DFT results

1. amorphous SiO2 with 4.1 OH per nm², Si atom (in a molecule with no bond to the surface; bonded to 4 O) of intact adsorbed Si(OEt)4, coverage 0.69 per nm²: r2SCAN ΔSCF on r2SCAN+rVV10 geometries (remark: not checked against measurements; one small patch, and a learned potential made the glass; the surface is metastable, as it has a lower form) core-level Si 2p3/2 binding-energy shift (relative to Si bonded to 4 O in gaseous Si(OEt)4) 0.49 eV, initial-state part of the Si 2p3/2 shift (relative to Si bonded to 4 O in gaseous Si(OEt)4) 1.12 eV, final-state (screening) part of the Si 2p3/2 shift (relative to Si bonded to 4 O in gaseous Si(OEt)4) -0.63 eV